VCuI2F [C2/m], under 3 GPa pressure by HSE03 (remark: doubtful: differences from other cells or methods may come from unequal k-meshes, smearings or other settings) -> largest spin moment on one atom 2.064 μB
BaMnS3 [P63/mmc] by DFT-LDA -> largest spin moment on one atom 2.662 μB